Within DFT-PBEsol, K2Na2Zn3CdBi2Sb2 (Cm) is found to have a computed band gap of 0.00 eV.